According to DD-RSH-CAM, P on Se's site in MgZnSe2 in P-4m2 (an ordered alloy) has a distance from the P atom to its nearest neighbour, Se (charge +3) of 2.29 Å, a displacement of the P atom from the lattice site (charge +3) of 1.91 Å, a distance from the P atom to its nearest neighbour, Se (charge +2) of 2.26 Å, a displacement of the P atom from the lattice site (charge +2) of 1.20 Å, a distance from the P atom to its nearest neighbour, Se (charge +1) of 2.37 Å and a displacement of the P atom from the lattice site (charge +1) of 0.69 Å.